According to r²SCAN ΔSCF on r²SCAN+rVV10 geometries, an O atom (in Cl3H2Hf2O3; bonded to 2 Hf) of the adsorbed product of the step Hf-O-H* + HfCl4 → Hf-O-HfCl3* + HCl (earlier: HfCl4 binds at O-H and loses Cl as HCl, then H2O replaces the grafted group's Cl with OH, releasing HCl (three times)) on (101) surface of α-cristobalite SiO2 with a single-silanol density of 4.9 nm⁻² (coverage 0.61 per nm²) (remark: not checked against measurements; the product may have lower forms) has a shift in O 1s core ionisation energy relative to oxygen attached to 2 H in H2O gas of -3.49 eV, an initial-state term of ΔE_B(O 1s) relative to O attached to 2 H in H2O gas of 0.14 eV and an O 1s BE shift due to final-state effects, referenced to O with 2 bonded H neighbors in H2O vapor of -3.63 eV.
According to LAK ΔSCF on r²SCAN geometries, an O atom (neighbours Ga at 1.83 Å (which has 4 O), Ga at 1.86 Å (3 O), Zn at 1.97 Å (4 O); 3.02 Å from the defect) at an O vacancy (charge 0; the missing O was bonded to 1 In, 1 Ga and 1 Zn; nearest metals Zn at 1.3 Å, Ga at 2.0 Å, In at 2.4 Å, Ga at 3.2 Å and Ga at 3.5 Å) in InGaZnO4 (amorphous, quench rate = 270 K/ps) (remark: not checked against measurements; a learned potential made the glass) has an oxygen 1s core-level binding energy minus its mean value in the film without defects of 0.45 eV.
According to HSE06 ΔSCF on r²SCAN+rVV10 geometries, an O atom (bonded to 2 H, and to Al of the surface) of intact adsorbed H2O on bare α-Al2O3(0001) (coverage 0.73 per nm²) (remark: not checked against measurements) has a shift in O 1s core ionisation energy relative to oxygen attached to 2 H in H2O gas of 1.15 eV.
According to LAK ΔSCF on r²SCAN geometries, an O atom (neighbours Zn at 1.97 Å (which has 4 O), Zn at 2.03 Å (4 O), In at 2.20 Å (5 O), In at 2.23 Å (6 O); 2.71 Å from the defect) at interstitial H (charge -1; as H on metal; nearest metals In at 1.9 Å, In at 2.0 Å, Zn at 3.1 Å, Zn at 3.3 Å and Zn at 3.5 Å) in amorphous oxide with a metal composition of In:Ga:Zn = 2:1:2 (remark: not checked against measurements; a learned potential made the glass; usually not the lowest form at this charge; includes a lasting rearrangement of the glass; without the cell's charged background, about 0.2 eV higher per unit of positive charge) has an oxygen 1s core-level binding energy minus its mean value in the film without defects of -0.37 eV.
At the HSE06 ΔSCF on r²SCAN geometries level, an O atom (neighbours Zn at 1.96 Å (which has 4 O), Zn at 2.04 Å (5 O), Zn at 2.06 Å (4 O), Zn at 2.09 Å (4 O), In at 2.63 Å (5 O); 3.93 Å from the defect) at an O vacancy holding one H (charge -1; as H on metal; the missing O was bonded to 4 In; nearest metals In at 1.9 Å, In at 2.2 Å, In at 2.3 Å, In at 2.7 Å and Zn at 2.9 Å) in amorphous In-Zn oxide (In:Zn = 1:2) (remark: not checked against measurements; a learned potential made the glass; it may ionize in a larger cell; metals trap two of the electrons, and in HSE06 such forms are almost never as stable as charge +1; without the cell's charged background, about 0.2 eV higher per unit of positive charge) shows an oxygen 1s core-level binding energy minus its mean value in the film without defects of 0.03 eV.
At the r²SCAN ΔSCF on r²SCAN+rVV10 geometries level, an O atom (bonded to H and C, and to Ir of the surface; donating an H bond to O) of intact adsorbed iPrOH on p(2×2)-O/Ir(111) (0.25 ML, fcc hollow) (coverage 0.98 per nm²) (remark: not checked against measurements) shows a core-level O 1s binding-energy shift (relative to O bonded to H and C in gaseous iPrOH, after adding the adsorbate-free surface's work function) of -0.10 eV, an initial-state part of the O 1s shift (relative to O bonded to H and C in gaseous iPrOH, after adding the adsorbate-free surface's work function) of 2.92 eV and a final-state (screening) part of the O 1s shift (relative to O bonded to H and C in gaseous iPrOH, after adding the adsorbate-free surface's work function) of -3.02 eV.
According to LAK ΔSCF on r²SCAN geometries, an O atom (of a hydroxyl; neighbours In at 2.15 Å (which has 6 O), In at 2.19 Å (6 O), In at 2.37 Å (5 O); H at 0.971 Å; 0.97 Å from the defect) at interstitial H (charge +1; as a hydroxyl; nearest metals In at 2.6 Å, In at 2.6 Å, In at 2.7 Å, In at 2.8 Å and Zn at 3.5 Å) in amorphous oxide with a metal composition of In:Ga:Zn = 5:1:6 (remark: a learned potential made the glass; includes a lasting rearrangement of the glass; without the cell's charged background, about 0.2 eV higher per unit of positive charge) has an oxygen 1s core-level binding energy minus its mean value in the film without defects of 1.97 eV.
At the PBEsol ΔSCF on r²SCAN geometries level, a N_i center in beta-gallium sesquioxide (charge +3, atom: O with 1 N at 1.39 Å and 1 Ga at 1.96 Å, 1.4 Å from the defect) (remark: such values missed their lab check; metastable, as the same atoms form a lower defect) shows an O 1s binding energy shift with respect to the corresponding site in the pristine bulk of 3.48 eV and an O 1s binding energy minus its site-averaged value in the defect-free lattice of 3.26 eV.